First-principles data

| Crystal | Symmetry | Case | Theory | Remark | Result |
|---|---|---|---|---|---|
| ZrO2 | - | V_Zr migration, monoclinic, q = -4 | r2SCAN meta-GGA | not checked against measurements | migration barrier (one hop, over the shortest distance, 3.35 Å) 2.04 eV |
| (0001) Pt2Si3 surface | P6_3/mmc | terminated by half a layer of Si over Pt | r2SCAN meta-GGA | - | work function 4.99 eV |
| (001) Pd4Se surface | P-42_1c | terminated by half a layer of Se over 2 Pd | r2SCAN meta-GGA | - | outer atoms move out from slab middle (Se) 0.00 Å |
| CaInIrO6 | P-31c | pair of Ca_In and In_Ca antisite defects, charge: 0 | r2SCAN meta-GGA | - | energy to exchange two nearby atoms 0.29 eV |
| Ag2ZnSnS4 | I-4 | N at the S position (N_S), in the growth that favours it most | r2SCAN with HSE06 band edges | - | formation energy with Fermi level in mid gap 3.39 eV |
| (100) TiSnS3 surface | Pnma | terminated by Sn over S, S, Ti and S | r2SCAN+rVV10 | - | computed gap at face 0.38 eV |
| BaSb3 | C2/m | pair of Ba_Sb and Sb_Ba antisite defects, charge: 0 | r2SCAN+rVV10 | - | energy to exchange two nearby atoms 1.85 eV |
| AcSF | P4/nmm | Ac interstitial (Ac_i) | r2SCAN with HSE06 band edges | further charges may be stable | transition level above valence band (+3/+2) 2.59 eV; transition level below conduction band (+3/+2) 0.33 eV |
| Sr2SnO4 | Cmce | Sr interstitial (Sr_i) | r2SCAN with HSE06 band edges | further charges may be stable | transition level above valence band (+2/+1) 4.53 eV; transition level below conduction band (+2/+1) 0.08 eV; transition level below conduction band (+1/0) 0.02 eV |
| (010) PdAuF4 surface | C2/c | terminated by half a layer of Au over 2 F | r2SCAN meta-GGA | - | moment within spheres of topmost atoms (Pd) 0.61 μB |
| LuNbO4 | P2/c | hole trapped by its own lattice distortion | r2SCAN meta-GGA | - | trapping energy 0.40 eV; level above valence band 1.68 eV; distortion energy 1.28 eV |
| (101) Sc3Zn5 surface | I4/mmm | terminated by Sc over Zn and Sc and, on the other side, terminated by Zn over Sc | r2SCAN meta-GGA | - | mean surface energy 1.52 J/m²; mean tensile surface stress averaged over directions 1.8 N/m |